According to optB86b-vdW, ZrSSe on SnS₂ with the Se plane at the interface (Se-Zr-S upward), sliding from AbC AcB to AbC BaC stacking (stacking listed bottom to top, anions in uppercase, layers strained to a common in-plane lattice constant) (remark: not checked against measurements) has a unit cell length a of 3.688 angstrom, a change in the potential step ΔV = V(vacuum above) − V(vacuum below) of -154.9 mV and a magnitude of ΔP_2D/2 on switching (out-of-plane dipole per unit area) of 0.686 pC/m.